Simulation summary

crystal, system, method, remark, shortest bond from adsorbate N to surface Hf [Å], largest change in Si-N bond length on adsorption [Å], largest change in C-N bond length on adsorption [Å], largest change in Si-C bond length on adsorption [Å]
SiMe3(NMe2) adsorbed on bare amorphous HfO2, "not dissociated, surface concentration 0.84E14 cm-2", r²SCAN+rVV10, "one small patch, and a learned potential made the glass", 2.37, 0.108, 0.044, -0.016